| formula | system | functional | remark | result |
|---|---|---|---|---|
| adsorbate-free Cu(100) surface | ordered monolayer of the phosphonic acid C6H2F5O3P (R-PO(OH)2 → RPO3H* + ½ H2, R = pentafluorophenyl), 2.63 × 10¹⁴ molecules/cm², 1 per cell | BEEF-vdW on rev-vdW-DF2 geometries | not checked against measurements | reaction energy per molecule (from the uncoated surface and the gas, negative if favourable) -1.38 eV; work function of the uncoated surface 4.74 eV |
| adsorbate-free Rh(111) surface | ordered monolayer of the thiol C11H22S (R-SH → RS* + ½ H2, R = undec-10-enyl), 5.36 × 10¹⁴ molecules/cm², 1 per cell | rev-vdW-DF2 | not checked against measurements | reaction energy per molecule (from the uncoated surface and the gas, negative if favourable) -2.62 eV; reaction energy per area (from the uncoated surface and the gas, negative if favourable) -14.1 eV/nm²; work function of the uncoated surface 5.46 eV |